Simulation summary

crystal & symmetry & case & measured & method & remark & result \\
\hline
SrPt2GeAl & I-4m2, no. 119 & - & - & DFT (r2SCAN) & - & e-ph resistivity at room temperature (I ∥ ab) 13.87 uOhm cm; phonon-limited electrical resistivity ρc at room temperature 51.59 uOhm cm; electron-phonon coupling strength λ 0.497; conduction-electron mean free path at room temperature 7.065 nm \\
Sr2PtCu3 & R-3m, no. 166 & fixed Sr2PtPd3 cell & - & DFT (PBEsol) & - & e-ph resistivity at room temperature (I ∥ ab) 63.77 uOhm cm; phonon-limited electrical resistivity ρc at room temperature 37.24 uOhm cm; electron-phonon coupling strength λ 0.407; conduction-electron mean free path at room temperature 5.185 nm \\
Ti2PtPd & P4/mmm, no. 123 & - & - & DFT (r2SCAN) & - & e-ph resistivity at room temperature (I ∥ ab) 25.37 uOhm cm; phonon-limited electrical resistivity ρc at room temperature 17.49 uOhm cm; electron-phonon coupling strength λ 0.605; conduction-electron mean free path at room temperature 3.504 nm \\
Zr4RhGa & I422, no. 97 & - & - & DFT (r2SCAN) & - & e-ph resistivity at room temperature (I ∥ ab) 136.0 uOhm cm; phonon-limited electrical resistivity ρc at room temperature 38.23 uOhm cm; electron-phonon coupling strength λ 0.604; conduction-electron mean free path at room temperature 2.489 nm \\
Mo2SiP & P4mm & - & - & DFT (r2SCAN) & - & e-ph resistivity at room temperature (I ∥ ab) 17.15 uOhm cm; phonon-limited electrical resistivity ρc at room temperature 16.16 uOhm cm; electron-phonon coupling strength λ 0.358; conduction-electron mean free path at room temperature 8.609 nm \\
TiAu2Sn & P4/mmm, no. 123 & - & - & DFT (r2SCAN) & - & e-ph resistivity at room temperature (I ∥ ab) 39.61 uOhm cm; phonon-limited electrical resistivity ρc at room temperature 26.99 uOhm cm; electron-phonon coupling strength λ 0.528; conduction-electron mean free path at room temperature 3.825 nm \\
Ba2Zn2SiGa & P-6m2, no. 187 & - & - & DFT (r2SCAN) & - & e-ph resistivity at room temperature (I ∥ ab) 46.57 uOhm cm; phonon-limited electrical resistivity ρc at room temperature 836.8 uOhm cm; electron-phonon coupling strength λ 0.466; conduction-electron mean free path at room temperature 3.826 nm \\
SrPtAs & P-6m2, no. 187 & - & - & DFT (r2SCAN) & doubtful & e-ph resistivity at room temperature (I ∥ ab) 24.69 uOhm cm; phonon-limited electrical resistivity ρc at room temperature 210.0 uOhm cm; electron-phonon coupling strength λ 0.705 \\
Mo5As2P3 & P-6m2, no. 187 & fixed Ta5As2P3 cell & - & DFT (PBEsol) & - & e-ph resistivity at room temperature (I ∥ ab) 20.44 uOhm cm; phonon-limited electrical resistivity ρc at room temperature 15.76 uOhm cm; electron-phonon coupling strength λ 0.335; conduction-electron mean free path at room temperature 6.611 nm \\
Cu2Ni3Sn2 & R-3m, no. 166 & fixed Au2Ni3Sn2 cell & - & DFT (PBEsol) & - & e-ph resistivity at room temperature (I ∥ ab) 16.10 uOhm cm; phonon-limited electrical resistivity ρc at room temperature 37.03 uOhm cm; electron-phonon coupling strength λ 0.477; conduction-electron mean free path at room temperature 5.701 nm \\
SrPd2Ga3 & P6/mmm & - & - & DFT (r2SCAN) & - & e-ph resistivity at room temperature (I ∥ ab) 29.32 uOhm cm; phonon-limited electrical resistivity ρc at room temperature 24.12 uOhm cm; electron-phonon coupling strength λ 0.751; conduction-electron mean free path at room temperature 4.777 nm \\
Ti2AlN & R3m, no. 160 & - & Ti2AlN (P63/mmc): resistivity 34.3 μΩ cm (300 K, residual resistivity ratio 2.8), resistivity 25 μΩ cm (ceramic) & DFT (r2SCAN) & - & e-ph resistivity at room temperature (I ∥ ab) 14.73 uOhm cm; phonon-limited electrical resistivity ρc at room temperature 34.78 uOhm cm; electron-phonon coupling strength λ 0.270; conduction-electron mean free path at room temperature 8.061 nm \\
Y3Ru2Cd & P4/mmm, no. 123 & - & - & DFT (PBEsol) & doubtful & e-ph resistivity at room temperature (I ∥ ab) 15.24 uOhm cm; electron-phonon coupling strength λ 0.367 \\
Ti4AuGaC2 & P-6m2 & - & - & DFT (r2SCAN) & - & e-ph resistivity at room temperature (I ∥ ab) 41.84 uOhm cm; phonon-limited electrical resistivity ρc at room temperature 84.62 uOhm cm; electron-phonon coupling strength λ 1.579; conduction-electron mean free path at room temperature 3.700 nm \\
W5NbAl2 & P-4m2 & - & - & DFT (r2SCAN) & - & e-ph resistivity at room temperature (I ∥ ab) 25.50 uOhm cm; phonon-limited electrical resistivity ρc at room temperature 24.84 uOhm cm; electron-phonon coupling strength λ 0.281; conduction-electron mean free path at room temperature 8.160 nm \\
ZrNi2Si2 & I4/mmm, no. 139 & uniaxially strained by +1.5% along [001] & - & DFT (r2SCAN) & - & e-ph resistivity at room temperature (I ∥ ab) 16.24 uOhm cm; phonon-limited electrical resistivity ρc at room temperature 8.710 uOhm cm; electron-phonon coupling strength λ 0.289; conduction-electron mean free path at room temperature 8.573 nm \\